Calculated properties

r2SCAN+rVV10 gives trigonal SnHoRbI6 (space group P312) an effective mass of electrons of 2.60 m_e.

r2SCAN+U+rVV10 predicts that monoclinic MnCdKCl5 (space group C2/c) has an effective mass of electrons of 0.59 m_e.

r2SCAN+rVV10 predicts that C12H8Cl2N2 (space group P21/c) has an effective mass of electrons of 8.80 m_e.

r2SCAN+U predicts that tetragonal Fe2Ra3O6 (space group I4/mmm) has an effective mass of electrons of 1.20 m_e.